Computed values

transition-state theory on rev-vdW-DF2//r2SCAN+rVV10 predicts that the reaction NH3(g) → NH2* + H* (dissociative adsorption; NH2 goes to the Si adatom and H to the Si rest atom) at an adatom and the nearest rest atom (bare Si and bare Si) on clean Si(111)-2×2 with adatoms (simulation box cross-sectional area: 1.54 nm2) (remark: r2SCAN+rVV10 missed its lab check on barriers; a spin crossing wasn't calculated) has a log10 of the rate of crossing the barrier in s⁻¹ (from the gas at 1 Torr, per free site, 400 °C) of 4.2, a log10 of the rate of crossing the barrier in s⁻¹ (from the gas at 1 Torr, per free site, 600 °C) of 3.7, a log10 of the rate of crossing the barrier in s⁻¹ (from the gas at 1 Torr, per free site, 800 °C) of 3.5 and a log10 of the rate of crossing the barrier in s⁻¹ (from the gas at 1 Torr, per free site, 1000 °C) of 3.3.